First-principles data

Within ωB97M-V/SMD//B3LYP-D4, the aqueous cleavage of the Si-Ge bond of Si(GeH3)(OH)2-GeH3 (a cluster model of SiGe) by water (3 further explicit waters, in pure water, associative path) (remark: this method missed its lab check; ωB97M-V's barriers for Ge and SiGe are far above those from measured etch rates) is found to have a gas-phase electronic part of the Gibbs energy barrier at 25 °C of 88.7 kJ/mol, a continuum solvation part of the Gibbs energy barrier at 25 °C of -55.8 kJ/mol, a zero-point part of the Gibbs energy barrier at 25 °C of -5.8 kJ/mol, a thermal enthalpy part of the Gibbs energy barrier at 25 °C of 0.1 kJ/mol and an entropic (-TΔS) part of the Gibbs energy barrier at 25 °C of 42.6 kJ/mol.
HF-mediated Si–O bond scission in the SiO2 model cluster SiF3-OSi(OH)3 in water (plus 2 explicit H2O, etchant conc. 1 M, proceeding associatively) was studied in ωB97M-V/SMD//B3LYP-D4 (remark: this method missed its lab check), where its gas-phase electronic part of the Gibbs energy barrier at 25 °C equals 32.8 kJ/mol, its continuum solvation part of the Gibbs energy barrier at 25 °C equals -59.4 kJ/mol, its zero-point part of the Gibbs energy barrier at 25 °C equals 9.5 kJ/mol, its thermal enthalpy part of the Gibbs energy barrier at 25 °C equals -2.7 kJ/mol and its entropic (-TΔS) part of the Gibbs energy barrier at 25 °C equals 58.1 kJ/mol.
Within ωB97M-V/SMD//B3LYP-D4, the aqueous cleavage of the Si-Si bond of Si(OH)3-SiF3 (a cluster model of silicon) by F⁻ (3 further explicit waters, etchant at 1 mol/L, associative path) (remark: this method missed its lab check) is found to have a gas-phase electronic part of the Gibbs energy barrier at 25 °C of -168.0 kJ/mol, a continuum solvation part of the Gibbs energy barrier at 25 °C of 114.9 kJ/mol, a zero-point part of the Gibbs energy barrier at 25 °C of 14.0 kJ/mol, a thermal enthalpy part of the Gibbs energy barrier at 25 °C of -4.9 kJ/mol and an entropic (-TΔS) part of the Gibbs energy barrier at 25 °C of 66.8 kJ/mol.
the wet-etch step in which aqueous HF cleaves the Si-H bond on silicon (modeled as the cluster SiH(SiH3)2-H) (plus 4 explicit H2O, etchant conc. 1 M, proceeding associatively) was studied in ωB97M-V/SMD//B3LYP-D4 (remark: this method missed its lab check), where its gas-phase electronic part of the Gibbs energy barrier at 25 °C equals 53.3 kJ/mol, its continuum solvation part of the Gibbs energy barrier at 25 °C equals -12.2 kJ/mol, its zero-point part of the Gibbs energy barrier at 25 °C equals -4.4 kJ/mol, its thermal enthalpy part of the Gibbs energy barrier at 25 °C equals 0.8 kJ/mol and its entropic (-TΔS) part of the Gibbs energy barrier at 25 °C equals 49.9 kJ/mol.